Computed values

transition-state theory on optB88-vdW//r2SCAN+rVV10 (no better than guessing on published processes) run on bare TiN(100) versus amorphous SiO2 with 4.1 OH per nm², initial uptake of MoCl5 after the inhibitor aniline (100 Pa; a layer with a one-molecule gap in each cell wherever it stays), precursor at 10 Pa (remark: r2SCAN+rVV10 missed its lab check on sticking probabilities; first steps on ideal surfaces, not a film's selectivity; one patch of a glass that a learned potential made; the slab has a lower form; this approach missed its lab check on selectivity; uptake on SiO2 may be too low; uptake on TiN(100) is rough) finished: log10 of the uptake rate on TiN(100) over that on SiO2 at 250 °C = 0.0, log10 of the uptake rate on TiN(100) over that on SiO2 at 400 °C = 0.4, log10 of the uptake rate on TiN(100) over that on SiO2 at 550 °C = 1.0